Simulation summary

According to DFT (LDA), Ta3ZrC4 [Pmmm] has a formation energy of -0.75 eV/atom.
According to rVV10, PdNiTe₄ [No. 10] has a formation energy of -0.23 eV/atom.
According to r2SCAN+D3(BJ)-ATM+SOC, LiTlSSe [I212121] (remark: doubtful: it includes the strain energy of another functional's geometry) has a formation energy of -0.77 eV/atom.
According to vdW-DF2, La₂CrMoO₈ [No. 5] (remark: doubtful: it includes the strain energy of another functional's geometry) has a formation energy of -2.94 eV/atom.
At the AM05 level, Pb₃CdS₄ [No. 47] shows a formation energy of -0.47 eV/atom.
At the r2SCAN+SOC level, TaNb₅As₂P₄ [No. 44] shows a formation energy of -0.98 eV/atom.
According to TPSS, In₃GaTe₄ [No. 160] (remark: doubtful: it includes the strain energy of another functional's geometry) has a formation energy of -0.29 eV/atom.
According to DFT-HSE06, NaLiTa₂S₄ [No. 164] has a formation energy of -1.39 eV/atom.
At the DFT-PBEsol level, Hf₃AgGa₂ [No. 123] shows a formation energy of -0.32 eV/atom.
According to DFT-PBEsol, Rb₂PdAgF₆ [No. 225] has a formation energy of -1.88 eV/atom.
According to vdW-DF2, Pd₃TeS₃Se₂ [No. 156] has a formation energy of -0.23 eV/atom.
According to DFT-HSE06, Sc₂Al₃ [No. 83] has a formation energy of -0.47 eV/atom.
At the PET-OMat-S (machine-learned potential) level, Nb₂CrMn [No. 225] shows a formation energy of -0.04 eV/atom.
According to DFT-r2SCAN, PdCo2InSb [P3m1] has a formation energy of 0.04 eV/atom.
According to optB88-vdW, Fe2CoPt6Ni3 [C2/m] (remark: doubtful: it includes the strain energy of another functional's geometry) has a formation energy of -0.15 eV/atom.
According to DFT-PBEsol, In₃BP₄ [No. 115] has a formation energy of 0.02 eV/atom.
According to r2SCAN+SOC, Sn₂Bi₂Te₂S₃ [No. 8] has a formation energy of -0.25 eV/atom.
According to DFT-r2SCAN, In₂GaAl₃As₆ [No. 21] has a formation energy of -0.51 eV/atom.
At the DFT-r2SCAN level, perovskite-type LaRh₃B shows a formation energy of -0.73 eV/atom.
According to MACE-MPA-0 (machine-learned potential), Ca4Al3GaAs4O4 [P1] has a formation energy of -1.75 eV/atom.
At the DFT (LDA) level, BaMgPd2Zn2 [P-3m1] shows a formation energy of -0.50 eV/atom.
According to PBEsol+D3(BJ), BGa₄P₄Sb [No. 160] (remark: doubtful: it includes the strain energy of another functional's geometry) has a formation energy of -0.05 eV/atom.
According to DFT-r2SCAN, In₅N₂P₃ [No. 160] has a formation energy of -0.09 eV/atom.
At the DFT-r2SCAN level, Sr2SnTe3Se [Ama2] shows a formation energy of -1.31 eV/atom.